DFT results

Ru3Rh2 in C2/m / DFT (PBE) / minimum first-shell distance around Ru: 2.597 Å / distance from ruthenium to the furthest atom in its first coordination sphere: 2.762 Å
arsenopyrite-type RuSbS / DFT (PBEsol) / minimum first-shell distance around Ru: 2.309 Å / distance from ruthenium to the furthest atom in its first coordination sphere: 2.776 Å
Ta2Ru2IrCo3 in C2/m / DFT (PBEsol) / minimum first-shell distance around Ru: 2.635 Å / distance from ruthenium to the furthest atom in its first coordination sphere: 2.663 Å
RuCo2NiSi8 in C2/m / DFT (PBE) / minimum first-shell distance around Ru: 2.424 Å / distance from ruthenium to the furthest atom in its first coordination sphere: 2.462 Å
RuRh in C2/m, #12 / DFT (PBE) / minimum first-shell distance around Ru: 2.674 Å / distance from ruthenium to the furthest atom in its first coordination sphere: 2.725 Å
W<sub>2</sub>TiRuO<sub>8</sub> in P2/m, #10 / DFT (PBE) / minimum first-shell distance around Ru: 2.029 Å / distance from ruthenium to the furthest atom in its first coordination sphere: 2.056 Å
Ru<sub>2</sub>NbVN<sub>4</sub> in Cm, #8 / DFT (PBE) / minimum first-shell distance around Ru: 2.029 Å / distance from ruthenium to the furthest atom in its first coordination sphere: 2.288 Å
Mo3Ru3Al5 in Cm / DFT (PBEsol) / minimum first-shell distance around Ru: 2.498 Å / distance from ruthenium to the furthest atom in its first coordination sphere: 2.837 Å
Zr<sub>4</sub>RuPt<sub>3</sub>Si<sub>4</sub> in Pm, #6 / DFT (PBE) / minimum first-shell distance around Ru: 2.424 Å / distance from ruthenium to the furthest atom in its first coordination sphere: 2.491 Å